Calculated properties

According to r²SCAN, the (411) face of O17SbTaZr6 (Ima2, orthorhombic) has a surface energy of 1.6 J/m².

According to r2SCAN+rVV10, the (001) face of Bi2CuI7 (P1, triclinic) has a surface energy of 0.1 J/m².